Cu$_{4}$Au$_{3}$Zn$_{4}$ [Immm] by r2SCAN → Fermi-level density of states 0.24 per eV per atom
Mn$_{4}$Cu$_{2}$Ga$_{3}$ [P$\bar{6}$m2] by r2SCAN → Fermi-level density of states 0.44 per eV per atom
NiPt$_{8}$ [I4/mmm] by r2SCAN → Fermi-level density of states 0.88 per eV per atom
fluorite-type cobalt disilicide by r2SCAN → Fermi-level density of states 0.32 per eV per atom
Sr$_{3}$Pd$_{2}$Ag$_{9}$ [Immm] by r2SCAN → Fermi-level density of states 0.35 per eV per atom
Ca$_{3}$LuTi$_{4}$O$_{12}$ [Pm] by r2SCAN+U → Fermi-level density of states 0.16 per eV per atom
TaAlB$_{4}$ [Immm] by r2SCAN → Fermi-level density of states 0.15 per eV per atom
HfAgGa$_{2}$ [P4/mmm] by r2SCAN → Fermi-level density of states 0.30 per eV per atom
ScNiIn [P$\bar{6}$2m] by r2SCAN → Fermi-level density of states 0.84 per eV per atom
ZrNiRhIr [Pmmm] by r2SCAN → Fermi-level density of states 0.80 per eV per atom
Mn$_{5}$Fe [C2/m] by r2SCAN → Fermi-level density of states 0.65 per eV per atom
ZrGa$_{6}$Al [Cmmm] by r2SCAN → Fermi-level density of states 0.34 per eV per atom